Task: estimate the rev-vdW-DF2 result for ZnO(10-10)-supported Fe_3 (clean surface, wurtzite phase) (unreacted with the surface) (remark: the same calculation in r2SCAN+rVV10 missed its lab check; rests on an intact structure that is metastable against reacting with the surface).
Answer: ΔE(upright or heaped − flat-lying) 0.90 eV